Computed values

Formula	Space group	Case	Theory	Remark	Result	measured
AuKI3	P2_1/c	-	r²SCAN+rVV10	-	shear modulus 6 GPa; E 17 GPa	-
Al2Ga2GeO8	C2/m	-	HSE06	-	theoretical smallest valence-to-conduction band separation at the same k-point 5.03 eV	-
W7Ti	P4/mmm	-	r2SCAN	-	ΔHf -0.07 eV per atom	-
SnAg3Sr2	Pmc2_1	-	r2SCAN	-	density 6.43 g/cm³; signed distance to the hull of all other phases (positive above) 34 meV/atom; E_coh 2.98 eV per atom; DOS(EF) 0.63 per eV per atom	-
HoRbP2O7	P2_1/c	-	derived from HSE06, and from the study of self-trapping (r²SCAN+rVV10, with the carrier's self-interaction removed), with any spin-orbit correction	without the coupling; 4f levels left out	theoretical separation of the self-trapped hole level from the CBM (any SOC correction included in the gap) 4.50 eV	-
Al2Co3Sc	P-3m1	-	r2SCAN	-	compression modulus 134 GPa	-
Al2GaP3	Cc	-	B3LYP	-	ΔHf -0.82 eV per atom	-
CuSb3(0001)	R-3m	-	r2SCAN	-	E_ads(H) from r2SCAN 0.37 eV; DFT-r2SCAN OOH adsorption energy 3.831 eV; r2SCAN adsorption energy of H relative to that of OOH -3.46 eV	-
chalcopyrite GaAgSe2	-	spin-restricted	r²SCAN+rVV10	-	theoretical smallest valence-to-conduction band separation at the same k-point 0.85 eV	GaAgSe2 (chalcopyrite, I-42d): band gap 1.74 eV (direct)
Cu5Pd2Li	Pbam	-	r2SCAN	-	compression modulus 139 GPa	-
Cu6Ge(11-20)	R-3	-	r2SCAN	-	surface formation energy 1.49 J/m2	-
ThLi2N2	P-3m1	-	r2SCAN	-	net magnetic moment μ 0.00 μ_B/atom	-
Ti2MoAu	P4/mmm	-	r2SCAN	-	net magnetic moment μ 0.00 μ_B/atom	-
InSiS3	R-3	-	r2SCAN	-	shear modulus 16 GPa; E 40 GPa	-
LiGe2N3	Cmc2_1	-	DD-RSH-CAM with spin-orbit coupling	-	theoretical Eg^dir − Eg (DD-RSH-CAM) 0.00 eV	-
VPbKO4	Pnma	-	r2SCAN	-	optical dielectric constant calculated with r2SCAN 4.08	-